1. bare WC(0001), ending in W, reaction Hf(NMe2)4 → Hf(NMe2)3* + NMe2* (Hf(NMe2)4 = tetrakis(dimethylamido)hafnium), 0.88 nm² cell, gas at 10 Pa: transition-state theory on optB88-vdW//r2SCAN+rVV10 (remark: r2SCAN+rVV10 missed its lab check on sticking probabilities; crowded by its periodic images; with estimated vibrations) log10 of the forward rate constant from the adsorbed state (s⁻¹) at 250 °C 4.4
2. methylated a-SiO2 representing SiOCH, with surface densities of 2.8 nm⁻² for Si-CH3 and 1.4 nm⁻² for OH, reaction RuCpEt(CO)2 → Ru(C5H5)Et(CO)* + CO (RuCpEt(CO)2 = dicarbonyl(cyclopentadienyl)(ethyl)ruthenium) at a full inhibitor layer of acetic acid (bound by AcOH + OH* → C2H3O2* + H2O; 0.7 per nm²), 1.45 nm² cell, gas at 10 Pa: transition-state theory on optB88-vdW//r2SCAN+rVV10 (remark: not checked against measurements; from a constrained structure, not a true saddle; one patch of a glass that a learned potential made; the slab may have a lower form; with estimated vibrations) log10 of the forward rate constant from the adsorbed state (s⁻¹) at 250 °C -7.7
3. TiN(111) with a full monolayer of O at the next-layer N lattice sites and 1/3 ML H bonded to O, reaction O-H* + MoO2Cl2 → O-MoOCl2(OH)* at a full inhibitor layer of trimethoxy(propyl)silane (bound by Si(nPr)(OMe)3 + H* → SiC5H13O2* + CH4O; 1.8 per nm²), 1.62 nm² cell, gas at 10 Pa: transition-state theory on rev-vdW-DF2//r2SCAN+rVV10 (remark: not checked against measurements; from a constrained structure, not a true saddle; the adsorbed precursor is ionized, so this holds only at about one per cell; with estimated vibrations) log10 of the forward rate constant from the adsorbed state (s⁻¹) at 400 °C 11.7
4. a-HfO2 (6.7 OH/nm²), reaction EtSH → SEt* + H* (by S-H scission; EtSH = ethanethiol), 1.19 nm² cell, gas at 10 Pa: transition-state theory on ωB97M-V//r2SCAN+rVV10 (remark: r2SCAN+rVV10 missed its lab check on sticking probabilities; one patch of a glass that a learned potential made; other bonds change too; with estimated vibrations) log10 of the forward rate constant from the adsorbed state (s⁻¹) at 250 °C 7.3
5. clean Ru(10-10), reaction BuSH → C4H9S* + H* (by C-H scission; BuSH = butanethiol), 0.92 nm² cell, gas at 10 Pa: transition-state theory on optB88-vdW//r2SCAN+rVV10 (remark: r2SCAN+rVV10 missed its lab check on sticking probabilities; its electronic state is in doubt; r2SCAN+rVV10's magnetism here may be an artefact; with estimated vibrations) log10 of the forward rate constant from the adsorbed state (s⁻¹) at 250 °C 6.7
6. Cu2O(100) with 5.6 bridging OH per nm² (a model of copper's native oxide), reaction O-[C4H12NSi]* + MoCl5 → O-MoCl4* + [C4H12NSi]Cl at a full inhibitor layer of bis(dimethylamino)dimethylsilane (bound by SiMe2(NMe2)2 + H* → SiC4H12N* + C2H7N; 1.4 per nm²), less one molecule per cell,, 1.43 nm² cell, gas at 10 Pa: transition-state theory on rev-vdW-DF2//r2SCAN+rVV10 (remark: not checked against measurements; with estimated vibrations) log10 of the forward rate constant from the adsorbed state (s⁻¹) at 400 °C -7.1
7. clean W(110), reaction [C2H6N]* + Hf(MeCp)2Me(OMe) → Me* + [C2H6N]Hf(MeCp)2(OMe) (Hf(MeCp)2Me(OMe) = methoxo(methyl)bis(methylcyclopentadienyl)hafnium) at a full inhibitor layer of bis(dimethylamino)dimethylsilane (bound by SiMe2(NMe2)2 → SiC4H12N* + C2H6N*; 1.3 per nm²), 1.48 nm² cell, gas at 10 Pa: transition-state theory on rev-vdW-DF2//r2SCAN+rVV10 (remark: not checked against measurements; from a constrained structure, not a true saddle; with estimated vibrations) log10 of the forward rate constant from the adsorbed state (s⁻¹) at 250 °C -14.3
8. amorphous Si3N4 with surface densities of 4.3 NH2 and 4.3 NH per nm², reaction Ru(tmm)(CO)3 → RuC7H6O3(NH2)* (in which the surface's Si-N bond parts, with what it took from the surface in brackets; Ru(tmm)(CO)3 = tricarbonyl(trimethylenemethane)ruthenium), 1.16 nm² cell, gas at 10 Pa: transition-state theory on HSE06-D3(BJ)//r2SCAN+rVV10 (remark: r2SCAN+rVV10 missed its lab check on sticking probabilities; its edge-sharing tetrahedra may be unusually reactive; one patch of a glass that a learned potential made; the slab has a lower form; with estimated vibrations) log10 of the forward rate constant from the adsorbed state (s⁻¹) at 250 °C -4.8
9. clean Mo(110), reaction MoCl5 → MoCl5* (between the inhibitors) at a full inhibitor layer of 1-hexyne (bound by BuCCH → C6H9* + ½ H2; 5.9 per nm²), less one molecule per cell,, 1.54 nm² cell, gas at 10 Pa: transition-state theory on rev-vdW-DF2//r2SCAN+rVV10 (remark: not checked against measurements; from a constrained structure, not a true saddle; the adsorbed precursor is ionized, so this holds only at about one per cell; the top may be a constrained point on the way into the layer; with estimated vibrations) log10 of the forward rate constant from the adsorbed state (s⁻¹) at 400 °C 5.7
10. a-Al2O3 (7.2 OH/nm²), reaction MoOF4 → MoOF3* + F* at a full inhibitor layer of aniline (bound by aniline + OH* → C6H6N* + H2O; 4.5 per nm²), 1.11 nm² cell, gas at 10 Pa: transition-state theory on rev-vdW-DF2//r2SCAN+rVV10 (remark: not checked against measurements; from a constrained structure, not a true saddle; one patch of a glass that a learned potential made; the slab has a lower form; the top may be a constrained point on the way into the layer; with estimated vibrations) log10 of the forward rate constant from the adsorbed state (s⁻¹) at 400 °C 2.0
11. bare C54-TiSi2(001) slab, reaction MoCl5 → MoCl4* + Cl* at a full inhibitor layer of aniline (bound by aniline → C6H6N* + H*; 4.5 per nm²), 1.57 nm² cell, gas at 10 Pa: transition-state theory on optB88-vdW//r2SCAN+rVV10 (remark: not checked against measurements; from a constrained structure, not a true saddle; its electronic state is in doubt; other bonds change too; the adsorbed precursor is ionized, so this holds only at about one per cell; the inhibitors move aside, over an unknown barrier; the slab has a lower form; the top may be a constrained point on the way into the layer; with estimated vibrations) log10 of the forward rate constant from the adsorbed state (s⁻¹) at 400 °C -7.1
12. a-TiO2 (4.1 OH/nm²), reaction Ru(tmm)(CO)3 → Ru(tmm)(CO)2* + CO (Ru(tmm)(CO)3 = tricarbonyl(trimethylenemethane)ruthenium) at a full inhibitor layer of bis(dimethylamino)dimethylsilane (bound by SiMe2(NMe2)2 + H* → SiC4H12N* + C2H7N; 2.0 per nm²), less one molecule per cell,, 1.46 nm² cell, gas at 10 Pa: transition-state theory on optB88-vdW//r2SCAN+rVV10 (remark: not checked against measurements; one patch of a glass that a learned potential made; with estimated vibrations) log10 of the forward rate constant from the adsorbed state (s⁻¹) at 250 °C -2.7